Calculated properties

GaIn5P3As3 (space group Pm), neutral P vacancy (V_{P}) (site 1 of 3), 24 atoms per supercell, pure elements as reference
functional: TM
remark: doubtful: it includes the strain energy of another functional's geometry
E_f: 2.29 eV

Fe4Mo (space group P-1)
functional: SOGGA
DOS within ~0.4 eV of EF: 0.757 states/eV per atom
spin polarization around the Fermi energy: 3.73 %
maximum site-projected spin moment: 2.237 Bohr magnetons

Zn2CdSeTe2 (space group C222), neutral Se antisite on the Te site (Se_{Te}), 24 atoms per supercell, pure elements as reference
functional: HSE06 hybrid DFT
remark: doubtful: it includes the strain energy of another functional's geometry
E_f: -0.42 eV

Mo4NbTa2Ti (space group R-3m), neutral Nb vacancy (V_{Nb}), 32 atoms per supercell, pure elements as reference
functional: DFT (PBEsol)
E_f: 4.34 eV

L10 NiPt (space group P4/mmm), As substituting for Pt, 1 in 16
functional: r2SCAN meta-GGA
lattice constant a: 2.698 angstrom
c-axis lattice parameter: 3.611 angstrom
average bond length at the dopant site (12 nearest neighbors): 2.641 angstrom
relative change in volume per atom: 0.200 %

Ga2PdRu (space group Fm-3m)
functional: r2SCAN+SOC
DOS within ~0.4 eV of EF: 0.419 states/eV per atom

SnZnCa (space group P6_3mc), In substituting for Sn (In_{Sn}), substituted fraction x = 1/8
functional: r2SCAN meta-GGA
DOS within ~0.4 eV of EF: 0.145 states/eV per atom

Co2TiZr2Si3 (space group Cmc2_1)
functional: MACE-MPA-0 (machine-learned potential)
GH: 87.27 GPa
E_Hill: 222.5 GPa
ω_max(Γ) of the simulation cell: 420.1 cm⁻¹
mixing energy relative to Zr3Co2Si3 and Ti3Co2Si3 in the Cmcm structure: 8.745 meV atom⁻¹
Poisson's ratio (Voigt–Reuss–Hill average): 0.275
isotropic aggregate VP: 6.831 km/s

MnMgBr6 (space group P-1)
functional: MACE-MPA-0 (machine-learned potential)
average volume per atom: 27.8 Å³ per atom

Cr2Ag2SiS6 (space group C2/m), (010) surface plane, 5.1 Å slab
functional: r2SCAN+rVV10
remark: not the ground state
maximum site-projected spin moment: 3.059 Bohr magnetons

IrRuSrO6 (space group P312)
functional: DFT (PBEsol)
net magnetic moment μ: 0.11 Bohr magnetons per atom

In7NP6 (space group Imm2), neutral In vacancy (V_{In}) (site 3 of 4), 28-atom host supercell
functional: r2SCAN meta-GGA
remark: doubtful: the result may have an error that comes from the set-up or the analysis
average nearest-neighbor outward relaxation at the defect site: 0.400 angstrom

CuRu4Zr5 (space group P4/mmm)
functional: DFT (PBEsol)
heat of formation: -0.53 eV atom⁻¹

Pt3B2 (space group R-3c)
functional: PET-OMAD-S (machine-learned potential)
remark: without LO-TO splitting
highest phonon wavenumber at q = 0 (without LO–TO splitting): 579 cm⁻¹

VMnInF6 (space group P312)
functional: DFT (PBEsol)
maximum site-projected spin moment: 4.322 Bohr magnetons

Sn2Zr6O (space group P4/mnc), neutral Sn antisite on the Zr site (Sn_{Zr}) (14-fold site), 36 atoms per supercell, pure elements as reference
functional: r2SCAN meta-GGA
E_f: 1.02 eV

TlCoB2O6 (space group R-3), Ni substituting for Co, 1 in 4
functional: r2SCAN meta-GGA
average bond length at the dopant site (6 nearest neighbors): 1.979 angstrom

ordered CdS0.5Se0.5 (space group Pmmn), (100) surface plane, 5.8 Å slab
functional: DFT-LDA
remark: doubtful: it includes the strain energy of another functional's geometry
surface formation energy: 1.00 J m⁻²

kesterite-type CZTSe, Sb substituting for Cu (Sb_{Cu}) (site 1 of 2), substituted fraction x = 1/8
functional: r2SCAN+D3(BJ)+SOC
remark: doubtful: it includes the strain energy of another functional's geometry
substitution energy E_sub: 2.91 eV

Rb3TaSe2Po2 (space group Fmm2), (110) surface, 12.7 Å film
functional: SCAN+rVV10
ionization energy: 5.00 eV

ordered In2S1.5Se1.5 (space group C2), P substituting for Se (P_{Se}) (site 2 of 2), substituted fraction x = 1/9
functional: MACE-MPA-0 (machine-learned potential)
substitution energy E_sub: 1.40 eV

Sr2NiCuAs2 (space group P-6m2), neutral Cu-on-As antisite (next to 3 Cu), 24-atom cell, from the pure elements
functional: rev-vdW-DF2
remark: doubtful: it includes the strain energy of another functional's geometry
E_f: 2.63 eV

Sc4C2Bi (space group R-3m), Pb substituting for Bi (Pb_{Bi}), substituted fraction x = 1/4
functional: HISS
DOS within ~0.4 eV of EF: 0.396 states/eV per atom

β-magnesium molybdate, vanadium substituting for Mo (site 2 of 2), substituted fraction x = 1/4
functional: r2SCAN meta-GGA
substitution energy E_sub: 0.98 eV